First-principles data

[TM] tetragonal intermetallic Mg2LaZn2 [I4/mmm], -3% biaxial strain in the (110) plane (remark: doubtful): strain energy = 14.68 meV per atom